Crystal  System  Functional  Remark  Result
a-InGaZnO4 at a low density of 4.75 g/cm³  Zn atom (bonded to 4 O; 3.54 Å from the defect) at an O vacancy holding two H (charge 0; as two H on metals; the missing O was bonded to 2 In, 1 Ga and 1 Zn; nearest metals Zn at 2.0 Å, Ga at 2.4 Å, In at 2.5 Å, In at 2.5 Å and Ga at 3.3 Å)  r²SCAN  not checked against measurements; a learned potential made the glass; with the core hole its sign may differ  Zn 1s binding energy shift in the initial-state approximation, relative to the Zn mean in the pristine film -0.21 eV; defect-induced initial-state shift in the Zn 1s binding energy of the same atom -0.27 eV
amorphous In-Zn-O with In:Zn = 1:1  Zn atom (with a share of the trapped electrons; neighbours O at 1.97, 2.03 and 2.11 Å; nearest metal In at 2.73 Å; 2.41 Å from the defect) at interstitial H (charge -1; as a hydroxyl; nearest metals Zn at 2.4 Å, Zn at 2.5 Å, In at 2.5 Å, In at 2.6 Å and In at 2.7 Å)  r²SCAN  not checked against measurements; a learned potential made the glass; it may ionize in a larger cell; metals trap two of the electrons, and in HSE06 such forms are almost never as stable as charge +1; includes a lasting rearrangement of the glass; without the cell's charged background, about 0.2 eV higher per unit of positive charge; with the core hole its sign may differ  Zn 1s binding energy shift in the initial-state approximation, relative to the Zn mean in the pristine film 0.62 eV; defect-induced initial-state shift in the Zn 1s binding energy of the same atom 0.78 eV
amorphous Ga-Zn oxide (Ga:Zn = 1:1)  Zn atom (bonded to 4 O; to 5 O without the defect; 2.61 Å from the defect) at interstitial H (charge +1; as a hydroxyl; nearest metals Ga at 2.4 Å, Ga at 2.6 Å, Zn at 2.6 Å, Zn at 2.6 Å and Zn at 2.6 Å)  r²SCAN  not checked against measurements; a learned potential made the glass; includes a lasting rearrangement of the glass; without the cell's charged background, about 0.2 eV higher per unit of positive charge; with the core hole its sign may differ  Zn 1s binding energy shift in the initial-state approximation, relative to the Zn mean in the pristine film 0.29 eV; defect-induced initial-state shift in the Zn 1s binding energy of the same atom 0.25 eV
amorphous indium gallium zinc oxide with an atomic ratio of In:Ga:Zn = 1:1:4  Zn atom (bonded to 4 O; 3.34 Å from the defect) at an O vacancy (charge 0; the missing O was bonded to 4 Zn; nearest metals Zn at 1.5 Å, Zn at 1.8 Å, Zn at 1.9 Å, Zn at 3.2 Å and Zn at 3.3 Å)  r²SCAN  not checked against measurements; a learned potential made the glass; with the core hole its sign may differ  Zn 1s binding energy shift in the initial-state approximation, relative to the Zn mean in the pristine film 0.13 eV; defect-induced initial-state shift in the Zn 1s binding energy of the same atom 0.03 eV
amorphous Ga-Zn-O with Ga:Zn = 5:1  Zn atom (bonded to 4 O; to 5 O without the defect; 2.54 Å from the defect) at an O vacancy (charge +2; the missing O was bonded to 2 Ga and 2 Zn; nearest metals Ga at 2.2 Å, Ga at 2.4 Å, Zn at 2.5 Å, Zn at 2.7 Å and Ga at 3.0 Å)  r²SCAN  not checked against measurements; a learned potential made the glass; includes a lasting rearrangement of the glass; without the cell's charged background, about 0.2 eV higher per unit of positive charge; with the core hole its sign may differ  Zn 1s binding energy shift in the initial-state approximation, relative to the Zn mean in the pristine film 0.25 eV; defect-induced initial-state shift in the Zn 1s binding energy of the same atom 0.25 eV
amorphous indium gallium zinc oxide with an atomic ratio of In:Ga:Zn = 5:1:3  Zn atom (bonded to 4 O; 3.74 Å from the defect) at interstitial H (charge +1; as a hydroxyl; nearest metals Zn at 2.3 Å, In at 2.6 Å, In at 2.7 Å, In at 2.8 Å and In at 2.9 Å)  r²SCAN  not checked against measurements; a learned potential made the glass; without the cell's charged background, about 0.2 eV higher per unit of positive charge; with the core hole its sign may differ  Zn 1s binding energy shift in the initial-state approximation, relative to the Zn mean in the pristine film 0.06 eV; defect-induced initial-state shift in the Zn 1s binding energy of the same atom -0.09 eV
amorphous indium gallium zinc oxide with an atomic ratio of In:Ga:Zn = 1:1:2  Zn atom (bonded to 4 O; 3.56 Å from the defect) at an O vacancy (charge +2; the missing O was bonded to 1 Ga and 2 Zn; nearest metals Zn at 2.4 Å, Zn at 2.5 Å, Ga at 3.0 Å, Zn at 3.6 Å and Zn at 3.6 Å)  r²SCAN  not checked against measurements; a learned potential made the glass; without the cell's charged background, about 0.2 eV higher per unit of positive charge; with the core hole its sign may differ  Zn 1s binding energy shift in the initial-state approximation, relative to the Zn mean in the pristine film -0.06 eV; defect-induced initial-state shift in the Zn 1s binding energy of the same atom 0.05 eV
amorphous In-Ga-Zn oxide (In:Ga:Zn = 4:2:3)  Zn atom (bonded to 4 O; 3.91 Å from the defect) at interstitial H (charge -1; as H on metal; nearest metals In at 1.9 Å, In at 2.1 Å, In at 3.0 Å, Zn at 3.3 Å and Ga at 3.6 Å)  r²SCAN  not checked against measurements; a learned potential made the glass; usually not the lowest form at this charge; without the cell's charged background, about 0.2 eV higher per unit of positive charge; with the core hole its sign may differ  Zn 1s binding energy shift in the initial-state approximation, relative to the Zn mean in the pristine film 0.00 eV; defect-induced initial-state shift in the Zn 1s binding energy of the same atom -0.17 eV
amorphous In-Ga-Zn oxide (In:Ga:Zn = 1:3:6)  Zn atom (bonded to 4 O; to 3 O without the defect; 3.46 Å from the defect) at interstitial H (charge +1; as a hydroxyl; nearest metals Zn at 2.5 Å, In at 2.5 Å, Zn at 2.8 Å, In at 2.8 Å and Zn at 2.8 Å)  r²SCAN  not checked against measurements; a learned potential made the glass; without the cell's charged background, about 0.2 eV higher per unit of positive charge; with the core hole its sign may differ  Zn 1s binding energy shift in the initial-state approximation, relative to the Zn mean in the pristine film 0.26 eV; defect-induced initial-state shift in the Zn 1s binding energy of the same atom -0.31 eV
amorphous In-Zn-O with In:Zn = 1:2  Zn atom (bonded to 3 O; to 4 O without the defect; 1.90 Å from the defect) at an O vacancy (charge 0; the missing O was bonded to 2 In and 2 Zn; nearest metals In at 1.5 Å, Zn at 1.9 Å, In at 2.6 Å, Zn at 3.0 Å and Zn at 3.0 Å)  r²SCAN  not checked against measurements; a learned potential made the glass; with the core hole its sign may differ  Zn 1s binding energy shift in the initial-state approximation, relative to the Zn mean in the pristine film 0.80 eV; defect-induced initial-state shift in the Zn 1s binding energy of the same atom 0.51 eV
amorphous indium gallium zinc oxide with an atomic ratio of In:Ga:Zn = 2:1:1  Zn atom (neighbours O at 1.92, 1.98, 1.99 and 2.06 Å; nearest metal Zn at 2.71 Å), undefected host, quenched structure no. 6  r²SCAN  not checked against measurements; a learned potential made the glass  Zn 1s binding energy shift in the initial-state approximation, relative to the Zn mean in the pristine film -0.02 eV
amorphous indium gallium zinc oxide with an atomic ratio of In:Ga:Zn = 1:2:1  Zn atom (bonded to 4 O; 2.42 Å from the defect) at interstitial H (charge +1; as a hydroxyl; nearest metals Zn at 2.4 Å, Zn at 2.5 Å, Zn at 2.7 Å, Ga at 3.1 Å and Ga at 3.1 Å)  r²SCAN  not checked against measurements; a learned potential made the glass; without the cell's charged background, about 0.2 eV higher per unit of positive charge; with the core hole its sign may differ  Zn 1s binding energy shift in the initial-state approximation, relative to the Zn mean in the pristine film 0.54 eV; defect-induced initial-state shift in the Zn 1s binding energy of the same atom 0.10 eV
amorphous In-Zn-O with In:Zn = 1:5  Zn atom (neighbours O at 1.86, 1.93 and 1.96 Å; nearest metal Zn at 2.85 Å; 3.99 Å from the defect) at interstitial H (charge +1; as a hydroxyl; nearest metals Zn at 2.3 Å, Zn at 2.4 Å, Zn at 2.4 Å, Zn at 2.5 Å and Zn at 2.9 Å)  r²SCAN  not checked against measurements; a learned potential made the glass; includes a lasting rearrangement of the glass; without the cell's charged background, about 0.2 eV higher per unit of positive charge; with the core hole its sign may differ  Zn 1s binding energy shift in the initial-state approximation, relative to the Zn mean in the pristine film 0.67 eV; defect-induced initial-state shift in the Zn 1s binding energy of the same atom -0.36 eV
amorphous indium gallium zinc oxide with an atomic ratio of In:Ga:Zn = 3:1:2  Zn atom (bonded to 4 O; 2.91 Å from the defect) at an O vacancy (charge 0; the missing O was bonded to 1 In, 1 Ga and 2 Zn; nearest metals Ga at 1.7 Å, In at 1.9 Å, Zn at 2.4 Å, Zn at 2.9 Å and Zn at 2.9 Å)  r²SCAN  not checked against measurements; a learned potential made the glass; includes a lasting rearrangement of the glass; with the core hole its sign may differ  Zn 1s binding energy shift in the initial-state approximation, relative to the Zn mean in the pristine film -0.21 eV; defect-induced initial-state shift in the Zn 1s binding energy of the same atom -0.01 eV
amorphous indium gallium zinc oxide with an atomic ratio of In:Ga:Zn = 3:2:1  Zn atom (bonded to 4 O; 3.92 Å from the defect) at an O vacancy (charge +2; the missing O was bonded to 4 In; nearest metals In at 2.4 Å, In at 2.6 Å, In at 2.6 Å, In at 2.7 Å and Ga at 3.8 Å)  r²SCAN  not checked against measurements; a learned potential made the glass; without the cell's charged background, about 0.2 eV higher per unit of positive charge; with the core hole its sign may differ  Zn 1s binding energy shift in the initial-state approximation, relative to the Zn mean in the pristine film -0.57 eV; defect-induced initial-state shift in the Zn 1s binding energy of the same atom 0.05 eV
amorphous indium gallium zinc oxide with an atomic ratio of In:Ga:Zn = 5:1:6  Zn atom (bonded to 4 O; 3.95 Å from the defect) at an O vacancy (charge 0; the missing O was bonded to 2 In, 1 Ga and 1 Zn; nearest metals Ga at 1.6 Å, In at 1.8 Å, Zn at 2.3 Å, In at 2.7 Å and In at 3.5 Å)  r²SCAN  not checked against measurements; a learned potential made the glass; with the core hole its sign may differ  Zn 1s binding energy shift in the initial-state approximation, relative to the Zn mean in the pristine film -0.13 eV; defect-induced initial-state shift in the Zn 1s binding energy of the same atom 0.07 eV